clean (0001)-oriented α-Al₂O₃ surface, intact adsorbed W(NtBu)2(NMe2)2, adsorbate coverage of 0.73 per nm² / r2SCAN on r2SCAN+rVV10 geometries / shift of the vacuum level by the adsorbate (relative to the adsorbate-free surface) -1.35 eV